DFT results

formula & space group & method & shear modulus [GPa] & Young's modulus [GPa] \\
\hline
CsTe$_4$ & P2$_1$/c, monoclinic & r²SCAN+rVV10 & 7 & 19 \\
triclinic FeO$_4$V & P$\bar{1}$, triclinic & r²SCAN+U+rVV10 & 43 & 112 \\
Mg$_3$Mn$_2$N$_{10}$Ti$_5$ & Cm, monoclinic & r²SCAN & 169 & 408 \\
B$_{16}$CsKO$_4$Sc$_8$Ti$_2$ & P2/m, monoclinic & r²SCAN+rVV10 & 137 & 325 \\
Li2Nb3Ga7O2 & Pmma & r²SCAN & 69 & 174 \\
MgPdSn & F-43m & r²SCAN & 29.8 & 80.2 \\
BaC$_3$Sr & Cm, monoclinic & r²SCAN+rVV10 & 25 & 66 \\
F$_7$HgPa & P2$_1$/m, monoclinic & r²SCAN+rVV10 & 16 & 44 \\